Calculated properties

| crystal | space group | system | method | ionization potential [eV] | measured |
|---|---|---|---|---|---|
| AlInN2 | P4/mmm | (110) surface, 6.6 Å film | HSE06@PBE | 4.34 | - |
| hexagonal GaTe | P63/mmc, #194 | nanosheet, 4-layer-thick film | r2SCAN+D3(BJ) | 4.81 | GaTe (C2/m): ionisation energy 4.95 eV |
| Li3PS4 | I-42m | (100) surface, 14.0 Å film | LDA | 5.67 | - |
| YCN | C2/m, #12 | (010) surface plane, 7.4 Å slab | PBEsol | 2.89 | - |